DFT results

* CoSi2 (Fm-3m, No. 225), cleavage through a sheet of Ti on Co sites in the (111) plane, fluorite-type structure, 2.05 Ti per nm² or 1 per 4 primitive cells of the plane, neutral cell, cut between atomic planes 1.53 Å apart, with Si outermost on both sides: RPBE on rescaled r2SCAN geometries (remark: not checked against measurements) change in the relaxed work of separation per Ti atom (its segregation energy from the crystal to the new surface, negative if it embrittles) -0.95 eV, relative change in the relaxed work of separation (from the pure crystal's) -11.5 %, relaxed work of separation (both faces together) 2.32 J/m²